Calculated properties

bare Au(111) slab, Mo atom (in ClMoO2; bonded to 2 O and Cl, and to 3 Au of the surface) of the adsorbed product of the step MoO2Cl2 → MoO2Cl* + Cl*, adsorbed at a surface density of 0.86 × 10¹⁴ per cm² | RPBE ΔSCF on r²SCAN+rVV10 geometries (remark: its lab check passed, but had no case like this; the real surface's full reconstruction is left out; its calibration, in a metal, may not carry over; the product may have lower forms; less sure for a transition metal in a compound) | core-level Mo 3d5/2 binding energy (from the Fermi level, calibrated to one measured line): 229.75 eV
W(110), with half a layer of O in threefold hollows (2×1), surface W atom (bonded to 2 O and 10 W, and to O of the adsorbate; 1.1 Å below the adsorbate-free surface's top heavy atom) beside reacted HCOOH (split into CH2O (on W) and O (on W)), coverage 0.88 per nm² | r²SCAN+rVV10 (remark: other products may be lower) | shortest bond length W-O: 2.04 Å | longest bond length W-O: 2.07 Å | shortest bond length W-W: 2.66 Å | longest bond length W-W: 3.19 Å | bond length W-O (to the adsorbate): 2.08 Å
reaction Hf(cyclo[CCHCHCHCH])CpCl* → HfCpCl* + cyclo[CCHCHCHCH]* on Hf/N-terminated HfN(100) | rev-vdW-DF2 | Hf-C distance in the transition state (breaking bond): 4.12 Å | magnitude of the transition state's imaginary frequency (rigid slab): 7 cm-1 | net Bader charge on the adsorbate in the transition state: -1.46 e | zero-point correction to the forward barrier: -0.04 eV
monoclinic gallium(III) oxide, substitutional Ti impurity at the Ga site next to a substitutional Li impurity at the Ga site, 0 charge state, spin-1/2, at Ga sites with 4 and 6 O neighbors at average distances of 1.84 and 2.00 Å respectively, near-C1 symmetry | r²SCAN on HSE06 geometries | net spin on all the Ga atoms: -0.02 electrons | net spin on all the Li atoms: 0.00 electrons | net spin on all the O atoms: 1.03 electrons | net spin on all the Ti atoms: 0.00 electrons
the aqueous cleavage of the Sn-O bond of Sn(OH)2F-OSn(OH)3 (a cluster model of SnO2) by HF2⁻, 3 further explicit waters, etchant at 1 mol/L, an alternative to the lowest path found, a path on which the metal first binds the new group | PBE0-D3(BJ)/SMD//B3LYP-D4 (remark: this method missed its lab check; the metal has fewer neighbors than in many solids, so may react far more easily than its film; the metal may hold too few waters; ωB97M-V's barriers on metals are below measured ones; forms with a further bridge, which can be much lower, were left out) | Gibbs energy barrier at 25 °C (largest rise from the reactants or any minimum reached first): 76.2 kJ/mol
amorphous ZrO2, reaction Zr-O + CH3OH → Zr-OCH3 + H-O of one molecule with one Zr-O bond, at one 2.02 Å bond picked for a low transition state, with the attacked Zr bonded to 6 O, and the leaving O to 3 Zr at angles of 130° and 132° to the bond | PBE0-D3(BJ) on r²SCAN+rVV10 geometries (remark: not checked against measurements; a learned potential made the glass; other bonds change too; the search is unsure in glasses with a metal) | energy of the molecule beside the bond before it reacts (relative to the free gas and the empty glass): 0.37 eV
polar orthorhombic Hf₀.₅Zr₀.₅O₂ (space group Pca2_1) with 3.12% of the cations replaced by Ba and 6.25% by Ta, no applied stress, random alloy modelled by one Zr₁₅Hf₁₄Ta₂BaO₆₄ SQS, single-domain, axis convention: 1 the longest axis, 3 parallel to P on the fluorite-referenced branch | r²SCAN (remark: not checked against measurements) | elastic constant C44: 85 GPa | elastic constant C55: 81 GPa | elastic constant C66: 119 GPa
Ir(acac)3(ads) → Ir(CH₃C(O)CC(CH₃)O)(acac)2(ads) + H(ads) on CO-precovered Ir(111) (3.7 CO/nm²), 1.61 nm² cell, acac: acetylacetonate | optB88-vdW//rev-vdW-DF2 (remark: the same calculation in rev-vdW-DF2 missed its lab check on clean surfaces' barriers) | activation barrier from the adsorbed reactant: 0.64 eV | energy of the transition state less that on the clean surface, both relative to the gas: 0.61 eV
In-Zn-O in the amorphous phase (In:Zn at. ratio 1:5), Zn atom (with a share of the trapped electrons; neighbours O at 1.95 and 2.00 Å; nearest metal Zn at 2.37 Å; 4.43 Å from the defect) at interstitial H (charge -1; as a hydroxyl; nearest metals Zn at 2.4 Å, Zn at 2.5 Å, Zn at 2.7 Å, Zn at 2.8 Å and Zn at 2.8 Å) | HSE06 ΔSCF on r²SCAN geometries (remark: not checked against measurements; a learned potential made the glass; it may ionize in a larger cell; metals trap two of the electrons, and in HSE06 such forms are almost never as stable as charge +1; without the cell's charged background, about 0.2 eV higher per unit of positive charge) | core-level Zn 2p binding-energy shift (relative to its element's mean in the defect-free film): 0.19 eV
Pbcn-phase HfO₂, epitaxial constraint: polar phase (101), biaxial strain +3%, orientation chosen by lowest energy for this phase | r²SCAN (remark: not checked against measurements) | energy relative to the polar Pca21 film: -40.6 meV per formula unit
amorphous 1:3:6 indium-gallium-zinc oxide, O atom (bonded to 3 Ga at 1.84 to 1.93 Å), defect-free quenched configuration #6 | HSE06 on r²SCAN geometries (remark: such values missed their lab check; a learned potential made the glass) | quadrupole coupling C_Q of ¹⁷O: 5.05 MHz
polar orthorhombic (Pca21) ZrO₂ with Mg on 6.25% of the cation sites and compensating vacancies on 3.12% of the O sites, (001) epitaxial film, biaxial strain of +2%, alloy modelled by one Zr₃₀Mg₂O₆₂ SQS, spatially uniform switching where the spacer layers turn polar and the polar layers turn into spacers | HSE06 on r²SCAN+rVV10 geometries (remark: not checked against measurements; the path passes a structure below both polar states) | switching barrier: 18.5 meV per formula unit
Ga-Zn-O in the amorphous phase (Ga:Zn at. ratio 2:1), Ga atom (neighbours O at 1.88, 1.90, 1.97 and 2.01 Å; H at 1.65 Å; nearest metal Ga at 2.94 Å; 1.65 Å from the defect) at an O vacancy holding one H (charge +1; as H on metal; the missing O was bonded to 2 Ga and 1 Zn; nearest metals Zn at 1.7 Å, Ga at 1.8 Å, Ga at 3.1 Å, Ga at 3.3 Å and Ga at 3.3 Å) | r²SCAN (remark: not checked against measurements; a learned potential made the glass; without the cell's charged background, about 0.2 eV higher per unit of positive charge; with the core hole its sign may differ) | initial-state Ga 1s binding-energy shift (relative to its element's mean in the defect-free film): 0.20 eV | initial-state Ga 1s binding-energy shift (relative to the same atom without the defect): 0.35 eV
α-aluminium fluoride in R3̄c, no. 167, interstitial Ag atom, chemical potentials referenced to the elemental phases | rev-vdW-DF2 with HSE06 band edges (remark: a lower state may be missing; not checked against measurements) | formation energy with Fermi level in mid gap: 2.76 eV | most stable charge with Fermi level in mid gap: 1 e
the gas-phase protolysis In(OH)2Cl + H2O → In(OH)3 + HCl | PBE0-D3(BJ)//ωB97X-D3(BJ) | reaction enthalpy at 298 K: 88.4 kJ/mol
amorphous 5:1:6 indium-gallium-zinc oxide, Zn atom (bonded to 4 O; to 5 O without the defect; 3.69 Å from the defect) at an O vacancy holding one H (charge +1; as H on metal; the missing O was bonded to 4 Zn; nearest metals Zn at 1.9 Å, Zn at 1.9 Å, Zn at 1.9 Å, Zn at 2.2 Å and Ga at 3.4 Å) | r²SCAN (remark: not checked against measurements; a learned potential made the glass; without the cell's charged background, about 0.2 eV higher per unit of positive charge; with the core hole its sign may differ) | initial-state Zn 1s binding-energy shift (relative to its element's mean in the defect-free film): 0.40 eV | initial-state Zn 1s binding-energy shift (relative to the same atom without the defect): 0.37 eV
(101) surface of α-cristobalite SiO₂ with a single-silanol density of 4.9 nm⁻², C atom (in C3H9O2Si; bonded to 3 H and O; one of 2 alike) of the adsorbed product of the step O-H* + SiMe(OMe)3 → O-SiMe(OMe)2* + MeOH, adsorbed at a surface density of 0.61 × 10¹⁴ per cm² | r²SCAN on r²SCAN+rVV10 geometries (remark: the product may have lower forms) | Bader charge of C (ground state): 0.47 e | Bader charge of C (with the core hole, counting its charge): -0.55 e | adsorbate's gain of Bader electrons with the core hole (which overstates the charge transfer): 0.08 | range of the initial-state C 1s shifts over the like atoms (highest less lowest): 0.12 eV
rutile germania in P4₂/mnm, no. 136, interstitial H atom, q = +1 | HSE06 | on-site force constant of H (softest direction): 3.0 eV/Å² | on-site force constant of H (intermediate direction): 5.7 eV/Å² | on-site force constant of H (stiffest direction): 39.8 eV/Å²
amorphous 1:1:2 indium-gallium-zinc oxide, O atom (bonded to 1 In, 1 Ga and 1 Zn; to 1 In, 1 Ga and 2 Zn without the defect; 3.17 Å from the defect) at an O vacancy holding two H (charge +2; as one H on metal and a hydroxyl; the missing O was bonded to 2 In and 2 Zn; nearest metals Zn at 1.9 Å, In at 2.2 Å, In at 2.5 Å, Zn at 2.6 Å and Ga at 3.3 Å) | HSE06 on r²SCAN geometries (remark: such values missed their lab check; a learned potential made the glass) | quadrupole coupling C_Q of ¹⁷O: 6.08 MHz
zircon (ZrSiO₄), substitutional Ba impurity at the Si site | r²SCAN with HSE06 band edges (remark: a further charge may be stable) | highest stable charge: 3 e | lowest stable charge: -2 e
amorphous Ga-Zn oxide (Ga:Zn = 1:2), Ga atom (neighbours O at 1.86, 1.88, 1.89, 1.94 and 2.14 Å; nearest metal Zn at 2.94 Å; 4.63 Å from the defect) at an O vacancy holding one H (charge 0; as H on metal; the missing O was bonded to 3 Ga; nearest metals Ga at 1.7 Å, Ga at 1.9 Å, Ga at 2.3 Å, Zn at 3.4 Å and Zn at 3.7 Å) | LAK on r²SCAN geometries (remark: a learned potential made the glass; it may ionize in a larger cell; this form is never the stable one in HSE06) | net s spin on the atom (in its PAW sphere): 0.007 electrons | net p spin on the atom (in its PAW sphere): 0.006 electrons | net d spin on the atom (in its PAW sphere): 0.001 electrons
initially bare Ru(10-10), after adsorbing 8.7 Cl per nm², removal of one surface atom as RuCl4(g), 0.92 nm² cell | RPBE//r²SCAN+rVV10 (remark: not checked against measurements; an upper bound; its electronic state is in doubt; r2SCAN+rVV10's magnetism here may be an artefact) | removal energy (at the easiest site found, with any ligands taken from the surface): 5.58 eV
Cu atom dissolved interstitially in amorphous Ga₂O₃, q = +1, mean over supercells | r²SCAN (remark: a learned potential made the glass) | Bader charge of Cu (at the start of migration): 0.70 e | net spin moment (at the start of migration): 0.0 μB | distance from Cu to its nearest atom (at the start of migration): 1.81 Å | strain energy of the glass (at the start of migration): 0.70 eV
Sb atom dissolved interstitially in amorphous Ta₄N₅, relaxation started from the biggest holes in the network, averaged over sites | r²SCAN (remark: a learned potential made the glass) | Bader charge of Sb (at the easiest hop's saddle): -0.44 e | Bader volume of Sb (at the easiest hop's saddle): 24.5 Å³ | magnetic moment of Sb (at the easiest hop's saddle): 0 μB | distance from Sb to its nearest atom (at the easiest hop's saddle): 2.51 Å
Zr₂Al₂O₇ with an amorphous structure, one Ne atom, at rest in the lowest-energy site of one cell, centered 2.26 Å from the nearest atom of the pristine glass, shortest contact Ne–O 2.45 Å | r²SCAN+rVV10 (remark: a learned potential made the glass) | Bader charge of Ne: -0.05 e | largest displacement of an atom of the glass: 0.21 Å | strain energy of the glass: 0.08 eV
gaseous Ir(acac)(chd), name: (acetylacetonato)(1,3-cyclohexadiene)iridium | binary-encounter-Bethe (BEB) theory on G0W0 levels//ωB97X-D3(BJ) (remark: not checked against measurements) | total electron-impact ionization cross section at 8 eV: 0.312 Å² | total electron-impact ionization cross section at 10 eV: 1.97 Å² | total electron-impact ionization cross section at 12 eV: 4.12 Å² | total electron-impact ionization cross section at 15 eV: 8.53 Å² | total electron-impact ionization cross section at 20 eV: 17.1 Å² | total electron-impact ionization cross section at 30 eV: 29.2 Å²
amorphous Ga-Zn oxide (Ga:Zn = 1:5), O atom (bonded to 4 Zn at 1.97 to 1.98 Å), defect-free, quenched sample 7 | r²SCAN (remark: such values missed their lab check; a learned potential made the glass) | quadrupole coupling C_Q of ¹⁷O: -1.79 MHz | field-gradient asymmetry η: 0.30
hexagonal molybdenum ditelluride, substitutional Pd impurity at the Mo site | HSE06 (remark: this charge state isn't settled) | distance from the Pd atom to its nearest neighbour, Te (charge -2): 2.57 Å | displacement of the Pd atom from the lattice site (charge -2): 0.76 Å
bare bixbyite In2O3(111), ligand transfer O* + NbF5 → O-NbF4* + F*, which hands F to a top In atom (originally bonded to 5 O), 1.78 nm² cell | ωB97M-V//r²SCAN+rVV10 (remark: not checked against measurements; a halogen has also taken the site of a surface O; includes a rearrangement of the surface) | reaction energy (from the separated reactants to the product): -2.22 eV
interstitial O near the interface of HfO2 on Ge(001), 5.9 Å into the amorphous HfO2 from interface 1, the upper (001) face of Ge against HfO2, bonded to 3 Hf + 1 O at charge 0, bonded to 3 Hf at charge -2 | HSE06 (remark: one site in one model; this method missed its lab check) | isotropic O-17 hyperfine coupling of the atom with the most spin (charge state -1): -44.5 MHz
the aqueous cleavage of the Si-N bond of Si(OH)3-NHSiH3 (a cluster model of silicon nitride) by HF, 6 further explicit waters, etchant at 1 mol/L, associative path | B3LYP-D4/C-PCM (remark: this method missed its lab check; ωB97M-V's Si-N barriers are far below those from measured etch rates) | Gibbs energy rise at 25 °C (between the two points that set ωB97M-V's barrier): 52.2 kJ/mol
orthorhombic Sb2Se3 in Pnma, Ir on Sb's site, on the 4c site with 6 Se neighbours at a mean 2.95 Å | r²SCAN+rVV10 (remark: this charge state isn't settled) | distance from the Ir atom to its nearest neighbour, Se (charge -4): 2.46 Å | displacement of the Ir atom from the lattice site (charge -4): 0.19 Å